formula	symmetry	case	theory	result	lab value
InAl2PAs2	I-4m2	-	r2SCAN	harmonic average of the effective mass of holes over crystal directions 0.245 mₑ	-
InBNP	P3m1	-	PET-OMAD-S+D3(BJ) (machine-learned potential)	formation energy per atom 0.4 eV per atom	-
alpha-Zn3P2	-	-1% (100) biaxial strain	PBEsol	unit cell dimension c 11.11 Å; theoretical density 4.852 g/cc; mean nearest-neighbour distance 2.334 Å; shortest Zn–X distance (X in the first shell) 2.303 Å; d_max from Zn to its first coordination shell 2.546 Å; strain perpendicular to the (100) plane 0.726 %	unstrained Zn3P2 (P42/nmc): density = 4.55 g/cm³ (288 to 298 K); unstrained Zn3P2 (tetragonal, P42/nmc): a = 8.113, c = 11.473 Å
Mn2Ni4PbGa	R-3m	-	LDA	net magnetic moment μ 1.0 μB/atom	-
WCo2Ni2Si7	R3m	-1% biaxial strain in the (0001) plane	SevenNet-l3i5 (machine-learned potential)	V/N 13 Å³ per atom	-
Zr2TiSnS8	C2/m	+2.4% biaxial strain in (100), no Poisson relaxation	PBE	strain energy E_s 7.022 meV/atom; half-trace of the in-plane stress tensor (compression negative) 1.893 GPa	-
Sn3GeS8	-	2D sheet, +3% uniaxial strain along the shortest lattice vector	r2SCAN	ionization potential 7.0 eV	-
PtHg2	P4/mmm	-	vdW-DF2	calculated band gap 0.0 eV	-